Calculated properties

silicon dicarbodiimide (Si(CN2)2) [I4122, tetragonal] by r2SCAN meta-GGA → formation energy -0.16 eV per atom
Ti2RuAu2 [I4/mmm, tetragonal] by r2SCAN meta-GGA → formation energy -0.52 eV per atom
Zr6ON [R32, rhombohedral] by r2SCAN meta-GGA → formation energy -1.28 eV per atom
Mn2GaC [R-3m, rhombohedral] by r2SCAN meta-GGA → formation energy -0.14 eV per atom
L12 MnNi3 [Pm-3m] by r2SCAN meta-GGA → formation energy -0.20 eV per atom
Ni6ZnGa3 [P21/m, monoclinic] by r2SCAN meta-GGA → formation energy -0.29 eV per atom
Hg2Nb2O7 [Fd-3m] by r2SCAN meta-GGA → formation energy -2.00 eV per atom
copper(I) arsenide (Cu3As) [I4/mmm, tetragonal] by r2SCAN meta-GGA → formation energy 0.08 eV per atom [experiment: Cu3As (phase not stated): formation enthalpy = -2.8 kcal/mol (298 K)]